Simulation summary

DFT (LDA) run on wurtzite InN, (10-10) facet, 9.2 Å film finished: calculated energy gap = 0.32 eV; vs measured: bulk InN (P63mc): band gap 0.7 eV (approximate)
DFT-PBE run on BiSbSeS2, sheet finished: calculated energy gap = 0.65 eV